r²SCAN on HSE06 geometries run on α-Al2O3 (space group No. 167), substitutional vanadium impurity at the aluminum site, charge +1, spin 1/2, about C1 symmetry, nucleus: O with 3 Al at 1.87 to 2.00 Å and 1 V at 1.91 Å, 1.91 Å from the atom with the most spin finished: quadrupole coupling eQVzz/h of ¹⁷O = 2.83 MHz, net spin on the atom (in its Voronoi cell) = 0.031 electrons
r²SCAN on HSE06 geometries run on m-ZrO2, Hf_Zr–Ta_Zr center, charge 0, spin 1/2, about C1 symmetry, nucleus: O with 1 Ta at 2.12 Å, 1 Hf at 2.16 Å and 2 Zr at 2.26 to 2.28 Å, 2.12 Å from the atom with the most spin finished: quadrupole coupling eQVzz/h of ¹⁷O = 1.12 MHz, net spin on the atom (in its Voronoi cell) = 0.028 electrons
r²SCAN on HSE06 geometries run on monoclinic HfO2, Sn_Hf–Zr_Hf center, charge -1, spin 1/2, about C1 symmetry, nucleus: O with 3 Hf at 2.12 to 2.19 Å and 1 Sn at 2.31 Å, 2.31 Å from the atom with the most spin (remark: this charge is never the stable one) finished: quadrupole coupling eQVzz/h of ¹⁷O = -0.87 MHz, net spin on the atom (in its Voronoi cell) = 0.091 electrons
r²SCAN on HSE06 geometries run on bixbyite In2O3, Ti_In–O_i center, charge +2, spin 1/2, on the In site with 6 O at a mean 2.19 Å, about C1 symmetry, nucleus: O with 1 Ti at 1.92 Å and 3 In at 2.23 to 2.36 Å, 2.46 Å from the atom with the most spin finished: quadrupole coupling eQVzz/h of ¹⁷O = 1.96 MHz, net spin on the atom (in its Voronoi cell) = 0.043 electrons
r²SCAN on HSE06 geometries run on alpha-quartz SiO2 (space group P3221), Mg on Si's site next to S on O's site, charge +1, spin 1/2, about C1 symmetry, nucleus: O with 1 Si at 1.57 Å and 1 Mg at 1.84 Å, 3.06 Å from the atom with the most spin (remark: this charge is never the stable one) finished: quadrupole coupling eQVzz/h of ¹⁷O = -2.34 MHz, net spin on the atom (in its Voronoi cell) = 0.011 electrons
r²SCAN on HSE06 geometries run on hafnon (HfSiO4), point defect Zn_Hf, charge -1, spin 1/2, about Cs symmetry, nucleus: O with 1 Si at 1.57 Å and 1 Hf at 2.09 Å, 2.54 Å from the atom with the most spin (remark: this charge is never the stable one; the sign means little, as η is near 1) finished: quadrupole coupling eQVzz/h of ¹⁷O = 3.28 MHz
r²SCAN on HSE06 geometries run on rutile GeO2 (space group P42/mnm), Ga on Ge's site, charge 0, spin 1/2, about Cs symmetry, nucleus: O with 3 Ge at 1.87 to 1.93 Å, 2.6 Å from the atom with the most spin, mean of 2 alike finished: quadrupole coupling eQVzz/h of ¹⁷O = 7.18 MHz, net spin on the atom (in its Voronoi cell) = 0.033 electrons
r²SCAN on HSE06 geometries run on tetragonal SrTiO3, point defect Co_Ti, charge 0, spin 1/2, about C1 symmetry, nucleus: O with 1 Ti at 1.93 Å, 1 Co at 1.94 Å and 4 Sr at 2.66 to 2.78 Å, 1.94 Å from the atom with the most spin (remark: some of the distortion may be the host's own) finished: quadrupole coupling eQVzz/h of ¹⁷O = -4.86 MHz, net spin on the atom (in its Voronoi cell) = 0.021 electrons